DFT results

HSE06 predicts that Rb2TiO3 (I4mm) has a computed minimum direct energy gap of 3.38 eV.
HSE06 predicts that Si8B2As4O25 (No. 146) has a computed minimum direct energy gap of 5.76 eV.
HSE06 gives MgSbO(BO3) (No. 62) a computed minimum direct energy gap of 4.76 eV and a computed fundamental gap including spin–orbit effects of 4.63 eV.
HSE06 predicts that YBi3O4S2 (No. 6) has a computed minimum direct energy gap of 2.43 eV.
r2SCAN predicts that Li2Ge2O5 (No. 129) has a computed minimum direct energy gap of 3.57 eV.
HSE06 predicts that beta-NaGaO2 has a computed minimum direct energy gap of 4.66 eV.
HSE06 gives Zr2HS3Br3 (No. 1) a computed minimum direct energy gap of 3.18 eV.
HSE06 gives Mg2SnSe4 (Pnma) a computed minimum direct energy gap of 2.40 eV and a calculated density of 4.52 g/cm^3.
HSE06 gives CsCuC2 (P42/mmc) a computed minimum direct energy gap of 2.75 eV.
HSE06 gives BNH (No. 156) a computed minimum direct energy gap of 7.54 eV.
HSE06 gives Ag2CaGeS4 (No. 23) a computed minimum direct energy gap of 1.58 eV.
HSE06 predicts that MgB2C2 (No. 60) has a computed minimum direct energy gap of 1.80 eV.
HSE06 gives CsI2Br (No. 160) a computed minimum direct energy gap of 2.91 eV.
HSE06 predicts that Zn(BH4)2 (No. 98) has a computed minimum direct energy gap of 6.67 eV.
r2SCAN+D4 gives YOBr (R-3m) a computed minimum direct energy gap of 4.70 eV.
HSE06 gives Li3In3Mo2O12 (No. 146) a computed minimum direct energy gap of 3.66 eV.